DFT results

We ran CCSD(T)//ωB97X-D3(BJ) on the gas-phase dissociation SiOClBr → SiOBr + Cl (remark: not checked against measurements) and found that its bond strength (BDE, 0 K) is 4.23 eV.
When the gas-phase dissociation Mo(iPr)F5 → MoF5 + iPr is calculated with r2SCAN-D4//ωB97X-D3(BJ) (remark: not checked against measurements), the bond strength (BDE, 0 K) is 1.21 eV.
When the gas-phase dissociation ZnMe(OMe) → Zn(OMe) + CH3 is calculated with ωB97M-V//ωB97X-D3(BJ) (remark: not checked against measurements), the bond strength (BDE, 0 K) is 3.26 eV.
When the gas-phase dissociation CH → C + H is calculated with ωB97M-V//ωB97X-D3(BJ) (remark: not checked against measurements), the bond strength (BDE, 0 K) is 3.46 eV.